crystal & system & theory & remark & result \\
\hline
O$_{2}$ adsorbed on the (111) face of rhodium already covered with 1.9 cyclopentadienyl ligands per square nanometer & surface cell area 1.57 nm² & RPBE//rev-vdW-DF2 & the same calculation in rev-vdW-DF2 missed its lab check on clean surfaces & ΔE$_{ads}$ (negative for stable adsorption) -1.02 eV \\
pair of neutral Mo and Hf atoms in vacuum & lowest state found, E(AB) − E(A) − E(B) & scalar-relativistic ωB97M-V & not checked against measurements; lacks spin-orbit coupling, which matters here & interatomic potential at 1.8 Å 0.814 eV; interatomic potential at 2 Å -1.663 eV; interatomic potential at 2.2 Å -1.861 eV \\
non-crystalline InGaZnO$_{4}$ & Zn atom (neighbours O at 1.86 and 1.92 Å; nearest metal Ga at 2.70 Å; 1.83 Å from the defect) with the most spin in its sphere at an O vacancy (charge +1; the missing O was bonded to 1 Ga and 2 Zn; nearest metals Zn at 1.8 Å, Ga at 1.8 Å, Zn at 2.3 Å, Zn at 2.6 Å and Zn at 3.2 Å) & LAK on r2SCAN geometries & not checked against measurements; a learned potential made the glass; it may ionize in a larger cell; the isotropic part lacks core polarization; this form is never the stable one in HSE06 & Fermi contact term a$_{iso}$ for ⁶⁷Zn 332 MHz; smallest-magnitude principal value of the ⁶⁷Zn hyperfine tensor 320 MHz; principal value of A(⁶⁷Zn) with the second-largest magnitude 325 MHz; ⁶⁷Zn hyperfine principal value (largest in magnitude) 351 MHz \\
*OCHC(O)O → *OC(O)CO + *H over Cu(111) & - & harmonic transition-state theory on rev-vdW-DF2 & this method missed its lab check on barriers & log10 k$_{f}$(200 °C) in s⁻¹ 2.2; log10 k$_{f}$(300 °C) in s⁻¹ 4.1; log10 k$_{f}$(400 °C) in s⁻¹ 5.4; base-10 logarithm of the per-site reverse rate constant in s⁻¹ at 300 °C and unit coverages 8.9 \\
clean (0001) surface of Ru & reaction SiCl4 → SiCl3* + Cl* (dissociative adsorption), 1.01 nm² surface cell & transition-state theory on r2SCAN+rVV10 & this method missed its lab check on barriers & base-10 logarithm of the rate constant (s⁻¹) at 100 °C, with the adsorbed state as the initial state 9.5; base-10 logarithm of the rate constant (s⁻¹) at 200 °C, with the adsorbed state as the initial state 10.2; base-10 logarithm of the rate constant (s⁻¹) at 300 °C, with the adsorbed state as the initial state 10.6; base-10 logarithm of the rate constant (s⁻¹) at 400 °C, with the adsorbed state as the initial state 10.9 \\
monoclinic (P21/c) ZrO2 & clamped to the polar phase's (001) plane at -1% biaxial strain, in its own lowest orientation & GGA-PBEsol & not checked against measurements & mean static k value at fixed strain 20.1; static permittivity normal to the film at fixed strain, with its long axis along the film's normal and its twofold axis in the film's plane 16.7; ⟨ε$_{∞}$⟩ 5.34; smallest principal component of the clamped static dielectric tensor 16.4; middle eigenvalue of the static dielectric tensor at fixed strain 21.3; largest principal static ε$_{r}$ at constant strain 22.5 \\
clean (010)-oriented NiSi surface (Pnma convention, b shorter than a and c) & C atom (in C2H5Ga; bonded to 2 H, C and Ga) of reacted GaEt3 (split into C2H5Ga (on Ni) and 2 × C2H5 (on Si)), adsorption density 0.89 nm⁻² & r2SCAN+rVV10 & the thin slab distorts; the surface is metastable, as it has a lower form; other products may be lower & interatomic distance between bonded C and H atoms 1.09 Å; interatomic distance between bonded C atoms 1.53 Å; interatomic distance between bonded C and Ga atoms 1.97 Å; height along the surface normal, measured from the adsorbate-free slab's topmost heavy atom 3.8 Å \\
Si$_{32}$C$_{16}$O$_{48}$H$_{32}$ supercell representing OSG (SiCOH) with one CH$_{2}$ bridge per three oxygen bridges & reaction Si-O + HF → Si-F + H-O of one molecule with one Si-O bond, attack at the Si of one SiO3C1 unit, 1.63 Å bond picked for low saddle-point energy, leaving O shared by 2 Si with a bridging angle of 138° & PBE0-D3(BJ) on r2SCAN+rVV10 geometries & the same calculation in r2SCAN+rVV10 missed its lab check on reaction energies; the glass is a bond-switching model & reaction energy relative to the gas-phase molecule and the pristine glass (negative = exothermic) -0.40 eV \\